Q: What does r²SCAN+rVV10 give for the reaction Si-CH3 + H2S → Si-SH + CH4 of one molecule with one Si-CH3 bond in Si40C44H60 model of a-SiC:H at 42 at% H (d(Si–C) = 1.89 Å, bond selected for a low-lying product, attacked Si 4-fold coordinated by C, leaving C bonded to 3 H and 1 Si, angles 104°, 109°, 122° to the bond) (remark: the glass is a bond-switching model)?
A: The zero-point energy correction to the pre-reaction complex energy (relative to the free gas and the empty glass) is 0.07 eV and the zero-point contribution to the reaction energy (referenced to the isolated molecule and the empty glass, by-product in the gas phase) is 0.07 eV.

Task: estimate the r²SCAN ΔSCF on r²SCAN+rVV10 geometries result for a surface O atom (bonded to H, and to Si of the adsorbate; donating an H bond to O; 1.5 Å above the adsorbate-free surface's top heavy atom) beside reacted SiH2 (turned into H3OSi (with OH from the slab, on Si)) on (2×1)-reconstructed Si(100) surface with one Si–OH and one Si–H per dimer, all Si–OH on the same side of the row (adsorbate coverage of 0.85 per nm²) (remark: its lab check passed, but had no case like this; the surface is metastable, as it has a lower form; other products may be lower).
Answer: BE(O 1s) relative to E_vac of the surface prior to adsorption (single-line experimental calibration) 536.27 eV

Task: estimate the r2SCAN result for the F-43m InSb host with tin incorporated at 1.56% of the indium lattice positions (2.3×10²⁰ cm⁻³) (periodically repeated neutral dopants, r2SCAN+rVV10 lattice constants of the pristine host, site symmetry -43m) (remark: not checked against measurements).
Answer: mean nearest-neighbour distance of tin 2.854 Å, magnitude of the Sn off-centring from the lattice site 0.00 Å and average first-shell distance around the replaced atom in the undoped lattice 2.824 Å

Q: What does B2GP-PLYP-D3(BJ)//ωB97X-D3(BJ) give for the gas-phase dissociative electron attachment e⁻ + BH(iPr)2 → B(iPr)2⁻ + H (remark: not checked against measurements)?
A: The minimum energy thermochemically required for the reaction at 0 K is 4.19 eV.

Q: What does r2SCAN give for t-phase HfO2 (space group P42/nmc) (+3% biaxial strain relative to the polar phase's (101) plane, lowest-energy orientation for this phase) (remark: the same calculation in r2SCAN+rVV10 missed its lab check; the tetragonal cell is distorted, and is tetragonal only on average)?
A: The energy above the polar Pca2_1 film is 25.3 meV per formula unit.

Task: estimate the r²SCAN-D4//ωB97X-D3(BJ) result for the gas-phase ion-pair formation e⁻ + Ti(CH2Ph)Cl3 → TiCl3⁻ + CH2Ph⁺ + e⁻ (remark: not checked against measurements).
Answer: minimum energy thermochemically required for the reaction at 0 K 7.43 eV

Q: What does r2SCAN give for an O atom (bonded to 1 Ga and 2 Zn; 3.68 Å from the defect) at an O vacancy holding one H (charge -1; as H on metal; the missing O was bonded to 1 Ga and 3 Zn; nearest metals Zn at 1.7 Å, Ga at 1.7 Å, Zn at 1.8 Å, Zn at 2.1 Å and Zn at 3.7 Å) in amorphous ternary oxide containing gallium and zinc in a mole ratio of 1 to 1 (remark: such values missed their lab check; a learned potential made the glass; it may ionize in a larger cell; metals trap two of the electrons; the sign means little, as η is near 1)?
A: The ¹⁷O C_Q is 3.96 MHz and the electric field gradient asymmetry parameter is 0.93.

Task: estimate the HSE06 result for Ni_Ti in rutile TiO2 (P4_2/mnm) (charge -2, spin 1, about D2h symmetry, nucleus: Ni with 6 O at 2.04 to 2.05 Å, part of the defect and with the most spin) (remark: not checked against measurements).
Answer: nickel-61 quadrupolar coupling constant CQ 5.18 MHz and asymmetry parameter η 0.53

Task: estimate the RPBE on rescaled r²SCAN geometries result for the complex of substitutional Mn_Al with off-centre F_Al in cubic Al (Fm-3m) (supercell of 108 sites, pair distance 4.26 Å, ideal sites 2.82 Å apart, no shared host neighbours, F with 3 neighbouring Al) (remark: the same calculation in r2SCAN missed its lab check on indium's pairs in Cu and Ag; may include binding to the vacancy beside F; may not be converged with the k-mesh).
Answer: binding energy of the complex (positive if association is favoured) -0.100 eV

Task: estimate the r²SCAN with a full core hole result for an O atom (neighbours Zn at 1.91 Å (which has 4 O), Zn at 1.94 Å (4 O), In at 2.01 Å (5 O); 3.25 Å from the defect) at an O vacancy (charge +2; the missing O was bonded to 1 In, 1 Ga and 1 Zn; nearest metals Zn at 2.2 Å, In at 2.2 Å, Ga at 2.3 Å, Zn at 3.3 Å and In at 3.4 Å) in amorphous In-Ga-Zn oxide (In:Ga:Zn = 4:2:3) (1 eV broadening, energy scale calibrated to ZnO's measured peak) (remark: such values missed their lab check; a learned potential made the glass).
Answer: oxygen K-edge photoabsorption onset (defined by σ reaching 0.25 Mb) 531.02 eV, O K-edge XAS intensity-weighted average energy (IWAE, 528–548 eV) 538.34 eV, E_peak (O K-edge XAS, peak 1 of 3) 534.2 eV, photon energy of O K-edge absorption peak 2 of 3 537.1 eV and O K-edge absorption peak energy (3rd of 3 peaks) 539.7 eV

Task: estimate the rev-vdW-DF2 result for the reaction Ru(cymene)(tmm)* + O* → Ru(cyclo[C(CH(CH3)2)CHCHC(CH2)CHCH])(tmm)* + OH* on Ru(0001) precovered with 7.5 O per nm² (1.59 nm² cell, cymene: p-cymene, tmm: trimethylenemethane) (remark: this method missed its lab check on clean surfaces' barriers; the clean surface's cell may differ in width).
Answer: transition-state destabilization relative to the clean surface, both energies referenced to the gas (positive = less stable) 1.03 eV

Task: estimate the LAK on r²SCAN geometries result for an O atom (bonded to 3 In and 1 Ga; 3.10 Å from the defect) at an O vacancy with one H 2.5 Å away (charge -1; as H on metal; the missing O was bonded to 4 In; the metals nearest to the vacant site are In at 1.9 Å, In at 2.0 Å, In at 2.5 Å, In at 2.7 Å and Ga at 3.6 Å) in a-InGaZnO4 at a low density of 5.53 g/cm³ (remark: such values missed their lab check; a learned potential made the glass; metals trap two of the electrons, and in HSE06 such forms are almost never as stable as charge +1; includes a lasting rearrangement of the glass; the sign means little, as η is near 1).
Answer: ¹⁷O C_Q -1.91 MHz

Q: What does rev-vdW-DF2 give for Ti(N(CH3)2)2Cl2 adsorbed on Al-terminated γ-TiAl(110) precovered with 3.7 CH3CH(CH2)CH3 per nm² (periodic surface cell of 1.37 square nanometres) (remark: the surface itself rearranges; may include a further rebuilding of the surface)?
A: The longest Ti-N bond length in the adsorbate is 1.88 Å, the longest C-N bond length in the adsorbate is 1.46 Å and the longest Ti-Cl bond length in the adsorbate is 2.27 Å.

Task: estimate the PBE0-D3(BJ) on r²SCAN+rVV10 geometries result for the reaction Si-O + H2 → Si-H + H-O of one molecule with one Si-O bond in non-crystalline Al2SiO5 (site selected as typical, Si–O distance 1.61 Å, first shell of 4 O for the attacked Si and 2 Si for the leaving O, Si–O–Si = 144°) (remark: a learned potential made the glass).
Answer: calculated HOMO–LUMO gap at Γ of the initial molecule-free cell 6.62 eV, calculated band gap Eg of the simulation cell (Γ point, pre-reactive complex) 6.67 eV, calculated zone-centre energy gap of the cell at the reaction's saddle point 6.59 eV and calculated HOMO–LUMO gap of the product cell at Γ 6.64 eV

Task: estimate the rev-vdW-DF2 result for the transition state for diffusion of H into the ferromagnetic Ni(111) surface (H coverage 10.5 nm⁻² (5 per cell), least strongly bound atom between its lowest-energy surface and subsurface (depth ≤ 2.15 Å) sites, others stay on the surface).
Answer: ν⊥(H) (lower of two modes perpendicular to the path, fixed host) 1510 cm⁻¹ and ν⊥(H) (higher of two modes perpendicular to the path, fixed host) 1876 cm⁻¹

Task: estimate the r²SCAN on PBEsol geometries result for Ti36W24N40 (amorphous) (from a melt-quench simulation) (remark: its elements have begun to separate, so it may depend on the cell's size; a learned potential made the glass).
Answer: DOS(EF) 0.44 states/(eV atom)